Computed values

Calculations on the Mg_Si–v_C center in 4H-SiC in P6₃mc, #186 (4H polytype, charge -2, on the C site with 4 Si at 1.88 to 1.90 Å and the Si site with 4 C at 1.88 to 1.89 Å, atom: Si with 3 C at 1.90 to 1.93 Å, 1.9 Å from the defect) with PBEsol ΔSCF on r²SCAN geometries (remark: such values missed their lab check; the frozen core may make Si's shifts 10 to 20% too large) yield a silicon 2p core-electron binding energy minus its value at the same site in the defect-free lattice of -1.83 eV and a Si 2p core-level binding energy shift relative to the average over Si sites in the perfect crystal of -1.81 eV.
With ωB97M-V//ωB97X-D3(BJ), we obtain for the gas-phase formation of Ti(NH₂)₃Br and HBr from Ti(NH₂)₂Br₂ and NH₃ by protonolysis (remark: this method missed its lab check on transition metals' reaction enthalpies) a ΔH_rxn at 298 K of 73.4 kJ mol⁻¹, a molar Gibbs energy change on reaction at 100 °C and a pressure of 1 bar of 76.2 kJ mol⁻¹, a molar Gibbs energy change on reaction at 200 °C and a pressure of 1 bar of 76.2 kJ mol⁻¹, a molar Gibbs energy change on reaction at 300 °C and a pressure of 1 bar of 76.0 kJ mol⁻¹ and a molar Gibbs energy change on reaction at 400 °C and a pressure of 1 bar of 75.5 kJ mol⁻¹.
With rev-vdW-DF2, we obtain for the band of the symmetric Co-C stretch of CH bonded to two C and Co (one mode per cell) at the reacting site after the step CoCp(CO)2 → Co(C5H5)(CO)* + CO* on bare rhodium (111) substrate (slab model with a cell area of 1.0 nm²) (remark: the product may have lower forms) an average length of the stretching bonds of 2.069 Å.
With r²SCAN+rVV10, we obtain for the band of the Hf-N stretch of N bonded to two C and Hf (mixed with the skeletal bend at N bonded to two C and Hf; the lower in wavenumber of 2 such; one mode per cell) at the reacting site after the step Al-O-H* + Hf(NMe2)4 → Al-O-Hf(NMe2)3* + HNMe2 (earlier: AlMe3 monomer binds at O-H and loses Me as CH4, then H2O replaces the grafted group's Me with OH, releasing CH4 (twice)) on α-cristobalite SiO₂(101) slab bearing 4.9 single silanols (≡Si-OH) per square nanometer of surface (slab model with a cell area of 1.6 nm²) (remark: such values missed their lab check in r2SCAN+rVV10; the product may have lower forms) a band position (harmonic approximation) of 496 cm-1 and a harmonic wavenumber after deuteration (H → D) of 439 cm-1.
With optB88-vdW//rev-vdW-DF2, we obtain for H₂O₂* dissociation to 2 OH* on Ir(111) with 1.9 ethylcyclopentadienyl (EtCp) per nm² (periodic surface cell of 1.61 square nanometres) (remark: the same calculation in rev-vdW-DF2 missed its lab check on clean surfaces' barriers; any barrier to entering the layer is left out) an ETS − E(gas-phase reactant) of -0.75 eV.
Calculations on an O vacancy in amorphous Sn-Zn oxide (Sn:Zn = 1:2) (mean over sites, Fermi level at the conduction band minimum, against ½O2) with HISS (remark: a learned potential made the glass; not checked against measurements) yield a formation energy at charge +2 of 4.24 eV.
Calculations on the reaction 4 Al(CH3CH(CH2)CH3)3(g) + TiCpCl3(g) → TiAl(s) + 3 AlCl(g) + 12 CH3C(CH2)CH3(g) + 5/3 CH3CCH(g) + 31/6 H2(g) with ωB97M(2) with measured sublimation enthalpies and rev-vdW-DF2's formation energy of the solid (remark: the same calculation in ωB97M-V missed its lab check) yield a ΔH_298K for the reaction of 14.81 eV.
Calculations on an In atom (bonded to 6 O at 2.09 to 2.47 Å) in amorphous In-Ga-Zn-O (In:Ga:Zn = 1:3:2) (defect-free, melt-quenched sample 6) with DFT-r2SCAN (remark: such values missed their lab check, which had only other elements; a learned potential made the glass) yield a ¹¹⁵In nuclear quadrupole coupling constant (C_Q) of 252 MHz and an EFG asymmetry parameter η of 0.18.
Calculations on an O atom (bonded to 4 In and 1 Zn; 3.97 Å from the defect) at interstitial H (charge +1; as a hydroxyl; nearest metals In at 2.6 Å, In at 2.6 Å, In at 2.6 Å, In at 2.8 Å and Zn at 2.8 Å) in non-crystalline In-Zn oxide of metal composition In:Zn = 5:1 with DFT-r2SCAN (remark: such values missed their lab check; a learned potential made the glass; includes a lasting rearrangement of the glass) yield a C_Q(¹⁷O) of 1.45 MHz and an EFG asymmetry parameter η of 0.81.
With LAK on r²SCAN geometries, we obtain for an O atom (bonded to 3 In and 1 Ga; 3.59 Å from the defect) at interstitial H (charge -1; as H on metal; nearest metals In at 1.8 Å, Zn at 2.7 Å, In at 2.9 Å, In at 3.3 Å and Ga at 3.3 Å) in amorphous In-Ga-Zn oxide (In:Ga:Zn = 10:1:1) (remark: such values missed their lab check; a learned potential made the glass; the structure isn't a minimum in HSE06; usually not the lowest form at this charge) a C_Q(¹⁷O) of -2.19 MHz.
With r²SCAN on r²SCAN+rVV10 geometries, we obtain for an O atom (in CHO; bonded to C, and to Si of the surface) of reacted HCOOH (split into OH (on Si) and CHO (on N and Si)) on bare (0001) face of beta-Si₃N₄ (adsorbate coverage of 0.67 per nm²) (remark: the surface is metastable, as it has a lower form; other products may be lower) a ground-state Bader charge of O of -1.35 e.
With rev-vdW-DF2, we obtain for the reaction 2 Ni(EtCp)2(g) + 3 Al(CH3)3(g) + 5/2 H2(g) → Ni2Al3(s) + 4 cyclo[C(CHCH3)CHCHCHCH](g) + 9 CH4(g) (remark: this method missed its lab check, putting depositions too far uphill) an electronic energy of reaction of -6.28 eV, a reaction Gibbs energy at 200 °C with all gaseous species at partial pressures of 1 bar of -8.84 eV, a reaction Gibbs energy at 300 °C with all gaseous species at partial pressures of 1 bar of -9.41 eV and a reaction Gibbs energy at 400 °C with all gaseous species at partial pressures of 1 bar of -9.95 eV.
Calculations on Y interstitial in a-Ru₄₆W₂₈N₂₆ (initial guess: largest voids, structure relaxed, mean across sites) with RPBE on r²SCAN geometries (remark: the same calculation in r2SCAN missed its lab check; a learned potential made the glass; the glass settled further at some sites; single hops understate the barrier to diffusion) yield an energy barrier of the most facile single hop of 1.45 eV.
With DFT-r2SCAN, we obtain for an O vacancy near the interface of Al2O3 on In0.5Ga0.5As(110) (0.8 Å into the amorphous Al2O3 from interface 2, the lower (110) face of In0.5Ga0.5As against Al2O3, at a site bonded to 2 Al + 1 Ga) (remark: one site in one model; one charge is only metastable; includes a wider rearrangement of the stack; the same calculation in HSE06 missed its lab check) an Et − Ev (0/-1), In₀.₅Ga₀.₅As of 0.44 eV.
Calculations on interstitial H in amorphous In2O3 (charge -1, with H bonded to In at 1.84 Å, In at 2.00 Å, and 2.50 Å from the nearest O) with DFT-r2SCAN (remark: a learned potential made the glass; this method's wavenumbers just missed their lab check) yield a highest-frequency H vibrational mode (harmonic) of 1533 cm-1 and a net atomic charge of H from Bader analysis of -0.44 e.
Calculations on the reaction O-H* + Ga(NMe2)3 → O-Ga(NMe2)2* + HNMe2 (first ligand exchange) on hydroxylated β-Ga₂O₃(010) with a terminal-OH coverage of 5.8 per nm² and a bridging-OH coverage of 5.8 per nm² (1.37 nm² simulation cell) with r²SCAN+rVV10 yield a ZPE(adsorbed state before reaction) − ZPE(separated reactants) of 0.09 eV.